{"compound": "V_O in a-In-Ga-O (In:Ga = 2:1)", "system": "mean over sites, Fermi level at the conduction band minimum, against ½O2", "method": "DD-PBE0", "remark": "a learned potential made the glass; not checked against measurements; some of its traps are shallow in r2SCAN, and may ionise in a larger cell", "E_f (q = 0) [eV]": 3.54}
{"compound": "H adatom on Mo(110) precovered with 7.1 F atoms per nm²", "system": "supercell area of 1.12 nm²", "method": "r2SCAN+rVV10//rev-vdW-DF2", "remark": "the same calculation in rev-vdW-DF2 missed its lab check on clean surfaces", "formation energy relative to H2(g) [eV]": -0.56, "shift in adsorption energy vs. the clean surface (positive if weaker) [eV]": 0.25}